First-principles data

* As2Se3 in C2/m, interstitial Pd: DD-RSH-CAM nearest-neighbour Pd–As distance, charge state +2 2.43 Å, nearest-neighbour Pd–As distance, charge state +1 2.48 Å, nearest-neighbour Pd–As distance, charge state 0 2.42 Å